optB88-vdW on rev-vdW-DF2 geometries predicts that an ordered monolayer of the carboxylic acid C11H5F17O2 (R-COOH → RCOO* + H*, R = 1H,1H,2H,2H-perfluorodecyl, H* on a surface anion) on uncoated beta-Ga2O3(010) (2.91 molecules per square nanometre, with 2 in the computational cell) (remark: this kind of calculation missed its lab check; such changes were mostly too negative) has a change in work function on coating (the step in the vacuum level, with no band bending) of -0.03 eV.
r2SCAN gives one excess Ag atom in amorphous carbon hydrogenated to 36 at.% H (charge state +1, averaged over the lowest-energy site in each cell) (remark: the glass is a bond-switching model) a Bader charge of Ag of 0.52 e and a net spin moment of 0.0 μB.
LDA predicts that a bilayer of GaSe-type Ga2SeTe (Te-Ga-Ga-Se from the bottom) on SnSe2 in AbC BccB stacking (stacking order: bottom → top, anions: uppercase, in-plane lattices: strained to match) (remark: not checked against measurements; rough, as the gap is nearly or fully closed) has an energy relative to AbC AbbA stacking of 8.19 meV per unit cell, an interlayer spacing between the facing atomic planes of 3.063 Å, an electrostatic potential step (vacuum above minus below) of 153.5 mV, an interlayer shear mode of rigid layers of 16.1 cm-1 and an interlayer breathing mode of rigid layers of 27.5 cm-1.
PBEsol on r²SCAN+rVV10 geometries predicts that a perovskite cell of 8 SrZrO3 units with 1 of its strontium atoms replaced by cadmium (no residual stress, S.G. Pm, a ≤ b ≤ c in the pseudocubic frame) (remark: not checked against measurements) has a mean Born effective charge of Sr along a of 2.47 e, a mean Born effective charge of Sr along b of 2.54 e, a mean Born effective charge of Sr along c of 2.50 e, a mean Born effective charge of Cd along a of 2.29 e, a mean Born effective charge of Cd along b of 2.75 e and a mean Born effective charge of Cd along c of 2.41 e.
HSE06 (relaxed in HSE06) predicts that H_i in a-Ga-Zn-O (Ga:Zn = 1:1) (remark: a learned potential made the glass; the activation energy is too high, to judge by measurements) has a standard deviation over samples of the long-range migration barrier from the deepest site (charge +1) of 0.12 eV.
HSE06 at r²SCAN's lattice predicts that a N_O-Sb_Sn pair in rutile tin(IV) oxide (charge state 0, Cs symmetry) has a bond length N-Sb (at the defect) of 1.964 Å.
r2SCAN gives the N_O defect in Aurivillius-phase strontium bismuth tantalum oxide (space group Cmc21, no. 36) (at the 8b Wyckoff position with 1 Ta nearest neighbours, average distance 1.89 Å) a Bader charge of the N atom (defect charge +5) of 0.39 e, a Bader charge of the N atom (defect charge +3) of -0.20 e and a Bader charge of the N atom (defect charge -1) of -1.51 e.
DD-r²SCAN gives the N_O defect in hexagonal lanthanum sesquioxide (net magnetization 1 μB (q = 0), 0 μB (q = -1)) (remark: such barriers missed their lab check, and real ones can be far lower) a classical capture barrier from the configuration-coordinate curves (electron capture at charge 0) of 1.38 eV and a Marcus capture barrier (electron capture at charge 0) of 1.41 eV.
LAK on r²SCAN+rVV10 geometries predicts that γ-InSe in space group R3m with Cd on 3.12% of its In sites, N(Cd) = 5.3×10²⁰ cm⁻³ (bulk van der Waals crystal, ordered neutral dopants on the site next to 3 Se and 1 In in the layer's lower half along z, lattice fixed at undoped-host r2SCAN+rVV10 values, 3m site, without spin-orbit coupling) (remark: not checked against measurements; another form is close in energy, and other methods may prefer it) has a Fermi level below the valence band edge (undoped host with as many holes in rigid bands) of 0.310 eV and a density of states at the Fermi level (undoped host with as many holes in rigid bands) of 2.9e+21 per eV per cm³.
HISS gives a Ga vacancy with added 3 H near the interface of SiO2 on the polar faces of GaN (interface 1 (SiO2 on Ga-polar GaN(0001)), 3.3 Å into the GaN) (remark: one site in one model; not checked against measurements) a passivation reaction energy (negative if exothermic) exchanging atoms with H2 molecules (Fermi level at mid-gap of GaN) of -6.85 eV.
r2SCAN gives a Ga atom (with a share of the trapped electrons; neighbours O at 1.86, 1.90 and 1.94 Å; nearest metal Ga at 2.46 Å; 1.56 Å from the defect) at an O vacancy (charge 0; the missing O was bonded to 3 Ga and 1 Zn; nearest metals Ga at 1.6 Å, Ga at 1.8 Å, Ga at 2.1 Å, Zn at 2.7 Å and Ga at 3.5 Å) in amorphous gallium-zinc oxide (5:1 Ga:Zn) (remark: a learned potential made the glass) a gain of s electrons in the atom's sphere (relative to the same atom without the defect) of 0.10.
r²SCAN+rVV10 predicts that the reaction O-AlMe(OiPr)* + N2H4 → O-Al(OiPr)(NHNH2)* + CH4 (co-reactant's ligand exchange; following O-H* + AlMe2(OiPr) → O-AlMe(OiPr)* + CH4; the grafted Al is bonded to one O and one OH of the surface) on α-cristobalite SiO2(101) surface with 4.9 single silanol groups/nm² (lateral cell size 1.63 nm²) (remark: not checked against measurements; includes a rearrangement of the surface) has an adsorption energy before reaction (negative if bound) of -1.01 eV.
r²SCAN ΔSCF on r²SCAN+rVV10 geometries predicts that a Ru atom (in HO4Ru; bonded to H and 4 O, and to 2 Si of the surface) of reacted RuO4 (split into HO3Ru (with H from the slab, on Si) and O (on Si)) on Si(110), with one H on each top Si atom (coverage 0.80 per nm²) (remark: its lab check passed, but had no case like this; its calibration, in a metal, may not carry over; other products may be lower; less sure for a transition metal in a compound) has a core-level Ru 3d5/2 binding energy (from the vacuum level of the adsorbate-free surface, calibrated to one measured line) of 285.40 eV.
harmonic transition-state theory on rev-vdW-DF2 predicts that *N2O → *N2 + *O on C6H6*-precovered Mo(110), 1.7 C6H6* nm⁻² (lateral cell area: 1.75 nm²) (remark: this method missed its lab check on clean surfaces' barriers) has a log10 of the backward rate constant in s⁻¹ (300 °C, per site at unit coverages) of -15.7 and a log10 of the reaction probability per collision from the gas (300 °C, if the layer doesn't block it) of 0.0.
r2SCAN predicts that an In atom (bonded to 5 O at 2.05 to 2.50 Å) in a-In–Ga–Zn–O with cation ratio In:Ga:Zn = 4:1:1 (defect-free, melt-quenched sample 6) (remark: such values missed their lab check, which had only other elements; a learned potential made the glass) has a quadrupole coupling C_Q of ¹¹⁵In of -305 MHz and a field-gradient asymmetry η of 0.70.
PBEsol predicts that polar orthorhombic (Pca21) ZrO2 (biaxial strain +3% in the (011) film plane, domain-wall-free polarization switching through the t-phase) (remark: not checked against measurements; the tetragonal structure is distorted) has a switching barrier of 38.7 meV per formula unit and a spontaneous polarization (half the charge switched along c) of 44.7 μC/cm².
HSE06 ΔSCF on r²SCAN geometries gives an In atom (with a share of the trapped electrons; neighbours O at 2.11, 2.23, 2.24, 2.25 and 2.41 Å; nearest metal In at 2.93 Å; 1.97 Å from the defect) at an O vacancy (charge 0; the missing O was bonded to 2 In and 1 Ga; nearest metals In at 1.5 Å, In at 2.0 Å, Ga at 2.1 Å, Ga at 3.2 Å and Zn at 3.4 Å) in a-In–Ga–Zn–O with cation ratio In:Ga:Zn = 2:1:2 (remark: not checked against measurements; a learned potential made the glass) a core-level In 3d binding-energy shift (relative to its element's mean in the defect-free film) of -0.51 eV.
HSE06 ΔSCF on r²SCAN+rVV10 geometries predicts that a surface Zn atom (bonded to 2 O and F, and to F of the adsorbate; 2.7 Å below the adsorbate-free surface's top heavy atom) beside reacted F2 (split into 2 × F (on Zn)) on wurtzite ZnO(10-10) face after fluorination to 11.9 F atoms per nm² (adsorbed at a surface density of 0.75 × 10¹⁴ per cm²) (remark: its lab check passed, but had no case like this; the surface is metastable, as it has a lower form; other products may be lower) has a core-level Zn 2p3/2 binding-energy shift (relative to the substrate's own line) of 0.94 eV.
r²SCAN on HSE06 geometries predicts that a F_O-Sc_Hf pair in o-hafnium(IV) oxide (space group Pca21, no. 29) (charge +1, spin 1/2, on the O site with 3 Hf at a mean 2.10 Å, about C1 symmetry, nucleus: F with 1 Sc at 2.15 Å, 2 Hf at 2.24 to 2.26 Å and 1 O at 2.47 Å, part of the defect, 2.96 Å from the atom with the most spin) (remark: a lower, rearranged state exists; the electron may be partly the host's own; in a test radical the isotropic part was over 25% off the all-electron value) has an isotropic ¹⁹F hyperfine coupling a of -2.45 MHz and an axial ¹⁹F hyperfine coupling b (A∥ = a + 2b) of 1.44 MHz.
r²SCAN with HSE06 band edges predicts that the N_O defect in hafnon (hafnium(IV) silicate) (remark: such peaks were too low in GaN; this method missed its lab check on levels) has an emission peak if radiative (electron capture at charge 0) of 3.50 eV.
RPBE on r²SCAN geometries predicts that one impact of a neutral 25 eV C atom on monolayer MoS2 (at normal incidence, lateral offsets 1.44 Å and 1.89 Å from two S atoms at the top, surface at 0 K, at F_max on the projectile) (remark: not checked against measurements; one trajectory, not a mean) has a potential energy (relative to the slab at rest and the projectile far away) of 2.10 eV.
PW6B95-D3(BJ)//ωB97X-D3(BJ) gives oxygen atom transfer between IrCl(CO)3 and N2O to give IrOCl(CO)3 and N2 in the gas phase (remark: the same calculation in ωB97M-V missed its lab check on transition metals' reaction enthalpies; a species has a lower, rearranged form) a reaction enthalpy at 298 K of 22.0 kJ/mol.
binary-encounter-Bethe (BEB) theory on G0W0 levels//ωB97X-D3(BJ) predicts that gaseous BCl(OH2) (name: aquachloroboron) (remark: not checked against measurements) has a total electron-impact ionization cross section at 100 eV of 7.45 Å², a total electron-impact ionization cross section at 200 eV of 5.95 Å², a total electron-impact ionization cross section at 500 eV of 3.51 Å² and a total electron-impact ionization cross section at 1000 eV of 2.14 Å².
a collision-limit estimate on r²SCAN-D4//PBE0-D3(BJ) predicts that the gas-phase reaction BH3(py) → BH3 + pyridine (py: pyridine) (remark: not checked against measurements) has a log10 of an upper bound on the high-pressure rate constant in s⁻¹ (200 °C) of 1.1.
r2SCAN gives a N_O-N_O pair in MgO (magnesium monoxide) (charge +2, D2h symmetry, local vibrational mode: the 2nd highest of 2) a share of the mode's kinetic energy (on a Mg 2.01 Å from the defect's N, the higher in share of 2 such) of 0.21, a share of the mode's kinetic energy (on the other of the defect's two N) of 0.21, a share of the mode's kinetic energy (on a Mg 2.01 Å from the defect's N, the lower in share of 2 such) of 0.21, a share of the mode's kinetic energy (on one of the defect's two N) of 0.20 and an angle of the motion from a ⟨110⟩ direction (for the other of the defect's two N) of 0 degrees.
r2SCAN gives a Si vacancy with added 3 H near the interface of HfO2 on Si(001) (3.1 Å into the Si from interface 1, the upper (001) face of Si against HfO2) (remark: one site in one model; includes a wider rearrangement of the stack; not checked against measurements) a binding energy (positive if bound) relative to 3 separate atoms of interstitial H 7.9 Å into the Si (Fermi level at the CBM of Si) of 6.10 eV.
HSE06 ΔSCF on r²SCAN geometries predicts that an O atom (neighbours Ga at 1.81 Å (which has 4 O), Zn at 1.88 Å (4 O), In at 2.15 Å (5 O); 3.6 Å from the defect) at an O vacancy (charge 0; the missing O was bonded to 2 In and 1 Ga; nearest metals In at 1.7 Å, Ga at 1.8 Å, In at 2.6 Å, Zn at 3.7 Å and Ga at 3.8 Å) in a-In–Ga–Zn–O with cation ratio In:Ga:Zn = 10:1:1 (remark: not checked against measurements; a learned potential made the glass) has a core-level O 1s binding-energy shift (relative to its element's mean in the defect-free film) of 0.30 eV.
r²SCAN+rVV10 predicts that Ag adatom on clean anatase-TiO2(101), single-adatom limit has a distance to the nearest O atom (at its lowest site) of 2.18 Å, a height above the clean surface's outermost atom (at its lowest site) of 1.08 Å, a Bader charge (at its lowest site) of 0.70 e and a magnitude of its Hirshfeld spin moment (at its lowest site) of 0.00 μB.
TASK on r²SCAN geometries gives Ga-site-doped GaAs (F-43m) with 6.9×10²⁰ Ti atoms per cm³ (3.12% of that sublattice) (ordered doping, neutral -42m-symmetry centers, lattice parameters constrained to undoped r2SCAN values, excluding spin-orbit coupling) (remark: not checked against measurements; another form is close in energy, and other methods may prefer it; other states lie between the host-like edges) a calculated change in the band gap on doping (between the host-like band edges) of 0.144 eV.
r2SCAN gives an O atom (bonded to 3 In and 1 Ga; 2.93 Å from the defect) at an O vacancy with one H 4.0 Å away (charge -1; as H on metal; the missing O was bonded to 2 In and 1 Ga; the metals nearest to the vacant site are Zn at 1.7 Å, In at 2.0 Å, In at 2.5 Å, Zn at 3.0 Å and Ga at 3.5 Å) in amorphous InGaZnO4 (cooled at 270 K/ps) (remark: not checked against measurements; a learned potential made the glass; it may ionize in a larger cell; metals trap two of the electrons, and in HSE06 such forms are almost never as stable as charge +1; without the cell's charged background, about 0.2 eV higher per unit of positive charge; with the core hole its sign may differ) an initial-state O 1s binding-energy shift (relative to its element's mean in the defect-free film) of 0.22 eV and an initial-state O 1s binding-energy shift (relative to the same atom without the defect) of -0.16 eV.
r²SCAN+rVV10 predicts that Hf0.25Zr0.75O2:Gd (Pca2₁, 6.25% cation-site substitution, 1.56% of O sites vacant for charge balance) (stress-free, Zr23Hf7Gd2O63 SQS supercell, one configuration) has a density of 7.097 g/cm³ and an effective polar phonon frequency of 299 cm-1.
PBEsol predicts that diffusion of the Si self-interstitial along the coincidence interface of tetragonal MoSi2(110) with N-terminated wurtzite AlN(000-1) (matched at 4:9 surface cells, rotated by 0.1°, AlN strained by -2.8% and -3.1%) (remark: the same calculation in r2SCAN missed its lab check; an idealized interface) has a segregation energy from the same defect in bulk MoSi2 (negative if bound) of -4.83 eV.